Computed values

Formula	Space group	System	Theory	Remark	Result
Zn₄SeS₃	P4̄3m	Oᵢ, an ordered alloy	r²SCAN with HSE06 band edges	a lower state may be missing	no-phonon line energy for electron trapping by the defect in charge state +1 2.64 eV; lattice relaxation energy for electron capture by the +1 charge state 0.40 eV; mean phonon energy of the q → q − 1 electron-capture transition with q = +1 56 meV; HR factor S, lower limit (e⁻ capture, charge state +1) 7.0; configuration-coordinate crossing-point barrier for electron capture by the +1 charge state 3.17 eV; emission bandwidth at 300 K for electron capture by a center of charge +1 0.40 eV
Bi3SbTe6	R-3m	interstitial Mo, an ordered alloy	DFT-HSE06	a lower state may be missing; a charge may not be stable; this method missed its lab check on levels	zero-phonon line energy E_ZPL for capture of a hole by the defect with charge +2 0.53 eV; reorganization energy for hole capture by the q = +2 defect 0.59 eV; avg. phonon energy (h⁺ capture at q = +2) 12 meV; lower bound on the Huang–Rhys factor S for hole capture in charge state +2 50.1; classical activation energy for non-radiative capture of a hole by the defect with charge +2 0.00 eV
Mg3CdTe4	P-43m	Rh on Cd's site, an ordered alloy	DD-RSH-CAM	-	zero-phonon line energy E_ZPL for capture of a hole by the defect with charge -1 2.00 eV; reorganization energy for hole capture by the q = -1 defect 0.31 eV; avg. phonon energy (h⁺ capture at q = -1) 23 meV; lower bound on the Huang–Rhys factor S for hole capture in charge state -1 13.9; classical activation energy for non-radiative capture of a hole by the defect with charge -1 2.28 eV; vertical emission energy for radiative hole capture by the -1 state 1.69 eV
InAl3As4	P-43m	Mo on Al's site, an ordered alloy	DFT-HSE06	-	no-phonon line energy for electron trapping by the defect in charge state +1 1.25 eV; lattice relaxation energy for electron capture by the +1 charge state 0.21 eV; mean phonon energy of the q → q − 1 electron-capture transition with q = +1 27 meV; HR factor S, lower limit (e⁻ capture, charge state +1) 7.5; configuration-coordinate crossing-point barrier for electron capture by the +1 charge state 1.33 eV; emission peak energy for radiative electron capture in charge state +1 1.05 eV
Al₈SbAs₇	F4̄3m	Feᵢ, an ordered alloy	DD-RSH-CAM	a lower state may be missing; this method missed its lab check on levels	no-phonon line energy for electron trapping by the defect in charge state +2 1.00 eV; lattice relaxation energy for electron capture by the +2 charge state 0.47 eV; emission peak energy for radiative electron capture in charge state +2 0.53 eV; emission bandwidth at 300 K for electron capture by a center of charge +2 0.38 eV
CuAu-ordered GaAlAs₂	-	Feᵢ, an ordered alloy	DD-RSH-CAM	a lower state may be missing; a less sure level; this method missed its lab check on levels	no-phonon line energy for electron trapping by the defect in charge state +2 1.11 eV; lattice relaxation energy for electron capture by the +2 charge state 0.39 eV; emission peak energy for radiative electron capture in charge state +2 0.71 eV; emission bandwidth at 300 K for electron capture by a center of charge +2 0.34 eV
c-boron nitride	-	Ir_{B}	DFT-HSE06	-	no-phonon line energy for electron trapping by the defect in charge state +1 3.04 eV; lattice relaxation energy for electron capture by the +1 charge state 0.47 eV; mean phonon energy of the q → q − 1 electron-capture transition with q = +1 132 meV; HR factor S, lower limit (e⁻ capture, charge state +1) 3.5; configuration-coordinate crossing-point barrier for electron capture by the +1 charge state 3.53 eV; emission peak energy for radiative electron capture in charge state +1 2.57 eV
GaAl₃P₄ (gallium aluminum phosphide)	P4̄3m	Arᵢ, an ordered alloy	r²SCAN with HSE06 band edges	the carriers may be the host's own; a lower state may be missing	no-phonon line energy for electron trapping by the defect in charge state +2 1.32 eV; lattice relaxation energy for electron capture by the +2 charge state 0.84 eV; mean phonon energy of the q → q − 1 electron-capture transition with q = +2 21 meV; HR factor S, lower limit (e⁻ capture, charge state +2) 40.7; configuration-coordinate crossing-point barrier for electron capture by the +2 charge state 0.07 eV